Simulation summary

r2SCAN run on amorphous InGaZnO4, O atom (neighbours Ga at 1.89 Å (which has 4 O), Ga at 2.08 Å (5 O), In at 2.27 Å (6 O), In at 2.31 Å (4 O); 2.75 Å from the defect) at an O vacancy holding one H (charge 0; as H on metal; the missing O was bonded to 1 In, 1 Ga and 1 Zn; nearest metals Ga at 1.8 Å, Zn at 2.1 Å, In at 2.5 Å, Zn at 2.7 Å and Zn at 3.2 Å) (remark: not checked against measurements; a learned potential made the glass; it may ionize in a larger cell; this form is never the stable one in HSE06) finished: ¹⁷O isotropic hyperfine coupling constant = -81.0 MHz, ¹⁷O hyperfine principal value (smallest in magnitude) = -72.0 MHz, ¹⁷O hyperfine principal value (intermediate in magnitude) = -72.0 MHz, principal ¹⁷O hyperfine coupling constant of largest magnitude = -99.0 MHz